Calculated properties

With PBEsol, we obtain for Nb2S3Se5W2 (space group P3m1) a calculated band gap of 0.00 eV.
Calculations on MoSSe (space group P-6m2) with r2SCAN+rVV10 yield a hole effective mass (harmonic mean over directions) of 0.809 m0.